bare Mo(110) versus amorphous Si3N4 with 4.3 NH2 and 4.3 NH per nm², initial uptake of Mo(CO)6 after the inhibitor butanal (100 Pa; a full layer wherever it stays), precursor at 10 Pa; transition-state theory on optB88-vdW//r2SCAN+rVV10 (no better than guessing on published processes) (remark: r2SCAN+rVV10 missed its lab check on sticking probabilities; first steps on ideal surfaces, not a film's selectivity; one patch of a glass that a learned potential made; the slab has a lower form; this approach missed its lab check on selectivity; uptake on Mo(110) may be too low); log10 of the uptake rate ratio of Mo(110) to Si3N4 at 150 °C -36.4; log10 of the uptake rate ratio of Mo(110) to Si3N4 at 250 °C -30.0; log10 of the uptake rate ratio of Mo(110) to Si3N4 at 350 °C -25.7